According to HSE06, InAlBi2 (I-42d) (on the lattice of InGaBi2) has a computed VBM–CBM gap of 0.00 eV.
At the HSE06 level, AuPt$_2$Mg$_3$ (#123) (+0.75% biaxial strain in the (110) plane) shows an average volume per atom of 16.3 Å³ per atom.
At the PBEsol level, Hf6MoWCo4 (I4/mmm) (on the lattice of Al6MoWCo4) shows a min. optical phonon freq. at Γ (imag. as negative) of 70.15 cm-1.
According to PET-MAD-S 1.6 (machine-learned potential), Fr$_2$AsCl$_5$ (#107) (+1.5% biaxial strain in the (001) plane) has an average volume per atom of 35.3 Å³ per atom.
According to HSE06, TiRhCuGa (F-43m) (+2.4% biaxial strain in the (111) plane) (remark: without LO-TO splitting) has a highest phonon wavenumber at q = 0 (without LO–TO splitting) of 239 cm-1.
According to LDA, AgCsO$_2$ (#15) has a formation energy of -0.96 eV/atom.
At the PET-OMat-S (machine-learned potential) level, V$_4$SiC$_2$S (#187) shows a min. optical phonon freq. at Γ (imag. as negative) of 123.0 cm-1.
According to PET-MAD-S 1.6 (machine-learned potential), Hg3Zn2Se5 (Imm2) has an average volume per atom of 26.7 Å³ per atom.
At the r2SCAN level, Ti$_3$Y (#63) shows an EPC constant λ of 0.529 and an electronic MFP λ$_e$ (T = 300 K) of 2.423 nm.
According to PBEsol, Ba2ZrTiO6 (Fm-3m) has an average volume per atom of 13.5 Å³ per atom.
According to SCAN, MgSr$_2$Ba (#225) has a computed VBM–CBM gap of 0.00 eV.
At the rMGGAC level, AlLa (#139) shows an average DOS within approximately ±0.2 eV of the Fermi level of 0.798 states/eV per atom.
At the HSE06 level, Sb$_3$GaN$_2$As$_2$ (#35) (on the lattice of In3GaN2As2) shows an average DOS within approximately ±0.2 eV of the Fermi level of 0.234 states/eV per atom.
According to r2SCAN, PdPtZr$_2$ (#65) has a formation energy of -0.81 eV/atom.
At the r2SCAN+D4 level, Sr$_3$BPO$_3$ (#194) (remark: without LO-TO splitting) shows a highest phonon wavenumber at q = 0 (without LO–TO splitting) of 1259 cm-1.
Measurements on GaAs (F-43m) find a band gap of 1.43 eV (zincblende). According to HSE06, gallium arsenide has a computed VBM–CBM gap of 1.27 eV.